PBEsol ΔSCF on r2SCAN geometries run on W(110)/m-HfO2(010)/W(110) MIM stack, W atom (bonded to 10 W at 2.64 to 3.15 Å and 1 Hf at 3.18 Å; 3.8 Å from the defect's centre; in the electrode's outer plane) at C on O's site (1.4 Å outside the electrode's outer plane) in a stack (remark: atoms' shifts narrowly missed their lab check; one small model of the interface; atoms move off their sites) finished: defect-induced shift in the W 4f binding energy of the same atom = -0.44 eV, initial-state W 4f binding energy shift relative to the same atom in the defect-free structure = -0.45 eV, W 4f chemical shift due to final-state effects, relative to the same atom in the defect-free system = 0.01 eV